Calculated properties

We ran HSEsol on tetragonal Rh$_8$Sn (I4/mmm, #139) and found that its computed bandgap is 0.00 eV.
When monoclinic Mg$_2$Al$_3$GaO$_8$ (Cm, #8) is calculated with GW (G0W0 from HSE06), the computed bandgap is 7.22 eV.
We ran HSE06+D3 on monoclinic SiSSe (P2$_1$/c, #14) and found that its computed bandgap is 3.89 eV.
When a (11$\bar{2}$0)-oriented surface of trigonal PbCdSnS$_3$ (P3m1, #156) (d$_{slab}$ = 8.1 Å) is calculated with r2SCAN+rVV10, the computed bandgap is 1.57 eV.
When orthorhombic ordered Sn$_{1.5}$Si$_{1.5}$N$_4$ (Imm2, #44) is calculated with GW (G0W0 from PBEsol), the computed bandgap is 2.64 eV.
When the (001) surface of ScTi3 (Cmcm) (7.0 Å film) is calculated with DFT (LDA), the computed bandgap is 0.00 eV.
When a two-dimensional crystal of monoclinic BiTe$_2$ (C2/m, #12) (thickness 1 layer) is calculated with HSE06+D3(BJ), the computed bandgap is 1.21 eV.
We ran vdW-DF2 on PbSn2ZnSe4 (P2/m) and found that its computed bandgap is 0.00 eV.
We ran DFT-HSE06 on monoclinic Ca$_4$Cu$_3$NiSi$_8$ (C2/m, #12) and found that its computed bandgap is 0.00 eV.
When RbCuMnTe2 (F222) is calculated with HSEsol, the computed bandgap is 1.69 eV.
When tetragonal LaY$_3$Ag$_2$ (P4/mmm, #123) is calculated with DFT-HSE06, the computed bandgap is 0.00 eV.
We ran DFT-HSE06 on a (10$\bar{1}$1)-oriented surface of rhombohedral FeRh$_4$Si$_2$ (R$\bar{3}$m, #166) (d$_{slab}$ = 3.5 Å) and found that its computed bandgap is 0.00 eV.
When a (101)-oriented surface of tetragonal Ta$_4$VGe$_3$ (I4/mcm, #140) (d$_{slab}$ = 11.1 Å) is calculated with HISS, the computed bandgap is 0.00 eV.
When tetragonal Mg$_4$ScRh$_5$ (P4/mmm, #123) is calculated with DFT (LDA), the computed bandgap is 0.00 eV.
We ran r2SCAN+SOC on the (110) surface of TiRuIrAl (F-43m) (6.4 Å film) and found that its computed bandgap is 0.00 eV.
When the (100) surface of KNa4I5 (Immm) (9.2 Å film) is calculated with DFT-HSE06, the computed bandgap is 4.22 eV.